DFT results

With r2SCAN+U+rVV10, we obtain for KMnFe₂Br₈ (P1) an electron band mass of 6.30 m₀.

Calculations on Ru₂O₂F₃ (C2/c) with DFT (r2SCAN) yield an electron band mass of 2.20 m₀.